DFT results

La₃YS₄ (Cmmm) by DFT (r2SCAN) → volume 24.4 Å^3/atom
Cs4SnGeS6 (Cm) by r²SCAN+rVV10 → volume 34.5 Å^3/atom
U₆Fe₁₆Si₇ (Fm3̄m) by DFT (r2SCAN) → volume 14.5 Å^3/atom
In₄Ga₅Sn₂ (P2/m) by DFT (r2SCAN) → volume 23.9 Å^3/atom
Ba₈P₃NCl₄ (R3̄m) by r²SCAN+rVV10 → volume 33.1 Å^3/atom
VHP₂O₇ (P2₁) by r²SCAN+U → volume 11.8 Å^3/atom
RbBaCrH₆ (F4̄3m) by DFT (r2SCAN) → volume 15.2 Å^3/atom
Ba6Gd2W3O18 (R-3m) by DFT (r2SCAN) → volume 15.1 Å^3/atom
Cs₂NaCrO₄ (P2₁) by r²SCAN+U → volume 19.2 Å^3/atom
VFePd₆ (P4/mmm) by DFT (r2SCAN) → volume 14.4 Å^3/atom
LaPt₂Sb₂ (P2₁/m) by DFT (r2SCAN) → volume 23.0 Å^3/atom
Cs2NaVSe4 (P21/m) by r²SCAN+rVV10 → volume 33.4 Å^3/atom
Ni2IrCu (P4/mmm) by DFT (r2SCAN) → volume 11.8 Å^3/atom
AgRuO₄F (C2/m) by DFT (r2SCAN) → volume 16.9 Å^3/atom
Sr₂Au₄Ge₃As (P4̄m2) by DFT (r2SCAN) → volume 21.7 Å^3/atom
Ag₅Sn₃ (Cmcm) by DFT (r2SCAN) → volume 20.8 Å^3/atom